Compound  Space group  Theory  Volume [Å^3/atom]
Al2HfSe5  P-3m1  r2SCAN+rVV10  25.0